r2SCAN+SOC gives ordered Ca2Sb0.5As0.5 (P4/mmm) a density of states within about 0.2 eV of the Fermi level of 0.425 states/eV per atom.

HSEsol gives Sr2AgAl (Fm-3m) (at the lattice parameters of Sr2AgZn) a density of states within about 0.2 eV of the Fermi level of 0.654 states/eV per atom and a mean Fermi velocity of 5.364 10⁵ m/s.

LDA gives Nb (Im-3m) (biaxial ε_∥ = -2%, (001) plane) a density of states within about 0.2 eV of the Fermi level of 1.471 states/eV per atom, a mean Fermi velocity of 5.720 10⁵ m/s, an energy relative to the unstrained cell of 12.45 meV/atom and a mean in-plane stress, positive in tension of -5.939 GPa.

WC gives SrMgPtGe2 (I-4m2) (+2.25% biaxial strain in the (001) plane, other dimensions held) a density of states within about 0.2 eV of the Fermi level of 0.378 states/eV per atom.

TM gives Hf2CB (I41/amd) a density of states within about 0.2 eV of the Fermi level of 0.324 states/eV per atom.

r2SCAN gives CaAuCu (Imm2) a density of states within about 0.2 eV of the Fermi level of 0.349 states/eV per atom.

HSE06 predicts that YCr2Ga2C (P4/mmm) has a density of states within about 0.2 eV of the Fermi level of 0.251 states/eV per atom, a spin polarisation near the Fermi level of 2.98 %, a shear modulus (Hill average) of 96.34 GPa, a Young's modulus (Hill average) of 229.5 GPa, an elastic constant C11 of 298.4 GPa and an elastic constant C12 of 72.13 GPa.

LDA predicts that hexagonal PdTe ([0001] axis strained uniaxially by -2.25%) has a density of states within about 0.2 eV of the Fermi level of 0.524 states/eV per atom and a mean Fermi velocity of 5.796 10⁵ m/s.